First-principles data

[PBEsol ΔSCF on r2SCAN+rVV10 geometries] pristine RuAl(110), Al atom (bonded to 3 C, and to 2 Ru and Al of the surface) of intact adsorbed AlMe3, coverage 1.00 per nm² (remark: not checked against measurements): core-level Al 2p3/2 binding-energy shift (relative to Al bonded to 3 C in gaseous AlMe3, after adding the adsorbate-free surface's work function) = -1.80 eV
[PBEsol ΔSCF on r2SCAN+rVV10 geometries] amorphous Al2O3 with 7.2 OH per nm², Al atom (bonded to O and 2 C, and to O of the surface) of intact adsorbed AlMe2(OiPr), coverage 0.90 per nm² (remark: its lab check passed, but had no case like this; one small patch, and a learned potential made the glass; the surface is metastable, as it has a lower form; a bond of the surface opens): core-level Al 2p3/2 binding-energy shift (relative to the substrate's own line) = -0.49 eV
[HSE06 ΔSCF on r2SCAN+rVV10 geometries] AlN(0001) with 75% F coverage relative to the top-layer Al sites, Al atom (in AlCl2; bonded to 2 Cl, and to 2 F of the surface) of reacted AlCl3 (split into AlCl2 (on Al and F) and Cl (on Al)), coverage 1.00 per nm² (remark: its lab check passed, but had no case like this; the slab has an unscreened polarization field; the slab's own field lowers the top's lines by roughly 0.55 eV against the substrate's; other products may be lower): core-level Al 2p3/2 binding-energy shift (relative to the substrate's own line) = 2.53 eV
[PBEsol ΔSCF on r2SCAN+rVV10 geometries] pristine NiAl(110), surface Al atom (bonded to 6 Ni and 3 Al, and to O and C of the adsorbate; 0.1 Å above the adsorbate-free surface's top heavy atom; one of 2 alike) beside intact adsorbed Mo(CO)6, coverage 1.08 per nm² (remark: its lab check passed, but had no case like this; at best metastable, as a reacted form is lower): core-level Al 2p3/2 binding-energy shift (relative to the substrate's own line) = 0.54 eV